When HfScSn(100) surface (#129) (8.4-Å-thick slab) is calculated with HISS, the density of states within about 0.2 eV of the Fermi energy is 0.733 states/eV per atom. We ran DFT (PBEsol) on the (101) surface of SrY4In5 (P4/mmm) (11.1 Å film) (remark: doubtful) and found that its density of states within about 0.2 eV of the Fermi energy is 0.882 states/eV per atom. When a sheet of 1T'-WTe2 (P21/m) (4 layers) is calculated with r2SCAN+rVV10, the density of states within about 0.2 eV of the Fermi energy is 0.158 states/eV per atom. When Cu5Mo(110) surface (#123) (5.4-Å-thick slab) is calculated with hybrid DFT (HSE06) (remark: doubtful), the density of states within about 0.2 eV of the Fermi energy is 0.479 states/eV per atom. When Co2CrFe(100) surface (#119) (3.5-Å-thick slab) is calculated with HSEsol, the density of states within about 0.2 eV of the Fermi energy is 0.241 states/eV per atom, the near-EF spin polarization is 15.76 % and the maximum spin magnetic moment on a single atom is 3.734 Bohr magnetons. When Al2Mo4TaW(11-20) surface (#166) (6.6-Å-thick slab) is calculated with DFT (r2SCAN), the density of states within about 0.2 eV of the Fermi energy is 0.960 states/eV per atom. We ran HISS on Ba2InPt2(010) surface (#15) (9.3-Å-thick slab) and found that its density of states within about 0.2 eV of the Fermi energy is 0.425 states/eV per atom. We ran DFT (r2SCAN) on a (101) film of TaRu5Si4 (about 9 Å thick (on the ordered crystal's own axes), with Co for the outermost Ru) and found that its density of states within about 0.2 eV of the Fermi energy is 0.363 states/eV per atom, its near-EF spin polarization is 4.03 % and its maximum spin magnetic moment on a single atom is 1.281 Bohr magnetons. When InPt2Ti2 (#127) is calculated with hybrid DFT (HSE06), the density of states within about 0.2 eV of the Fermi energy is 0.364 states/eV per atom. We ran DFT (LDA) on a (100) surface slab of BaPt4Si4 (thickness ≈ 13 Å, indices referred to the ordered cell, Cu substituted for the outermost Pt) and found that its density of states within about 0.2 eV of the Fermi energy is 0.277 states/eV per atom. We ran DFT (LDA) on Sn4Ti7(10-11) surface (#166) (14.3-Å-thick slab) and found that its density of states within about 0.2 eV of the Fermi energy is 1.123 states/eV per atom. We ran HSE03 on B2Co3Mn(110) surface (#42) (5.4-Å-thick slab) and found that its density of states within about 0.2 eV of the Fermi energy is 0.257 states/eV per atom, its near-EF spin polarization is 9.64 % and its maximum spin magnetic moment on a single atom is 3.874 Bohr magnetons. We ran DFT (LDA) on AgBiMg(001) surface (#129) (20.6-Å-thick slab) and found that its density of states within about 0.2 eV of the Fermi energy is 0.231 states/eV per atom. We ran r2SCAN+SOC on Al2C2MoNb3 (#156) and found that its density of states within about 0.2 eV of the Fermi energy is 0.374 states/eV per atom. We ran r2SCAN+SOC on AgPt2Te3(0001) surface (#164) (15.5-Å-thick slab) and found that its density of states within about 0.2 eV of the Fermi energy is 0.205 states/eV per atom. When Ag3AuIn8(111) surface (#221) (7.6-Å-thick slab) is calculated with hybrid DFT (HSE06) (remark: doubtful), the density of states within about 0.2 eV of the Fermi energy is 0.234 states/eV per atom.